DFT results

compound  space group  case  method  VBM depth below vacuum [eV]  measured
corundum-type In2O3  R-3c  (01-12) surface  r²SCAN+rVV10  6.2  In2O3 (Ia-3): ionisation energy = 8.15 eV
spinel zinc gallate (100) surface  -  -  DFT (r2SCAN)  6.3  -